{"compound": "SnCuScSe2Te (010)", "space_group": "Cmcm, no. 63", "system": "13.4 Å thick film", "method": "r2SCAN", "mean nearest-neighbour distance [Å]": 2.607, "film thickness measured between the outermost atomic centers [Å]": 11.90, "shortest interatomic distance [Å]": 2.451}